Simulation summary

The reaction O-H* + Ta(OMe)5 → O-Ta(OMe)4* + MeOH (first ligand exchange) on OH-terminated α-cristobalite SiO₂(101) with 4.9 OH nm⁻² as single silanols (1.63 nm² cell) was studied in r2SCAN+rVV10, where its ΔZPE‡ relative to the adsorbed pre-reaction complex equals -0.07 eV, its zero-point energy of the transition state relative to that of the isolated reactants equals -0.07 eV, its zero-point energy correction to the adsorption energy before reaction equals 0.00 eV and its ΔZPE (separated reactants → separated products) equals -0.02 eV.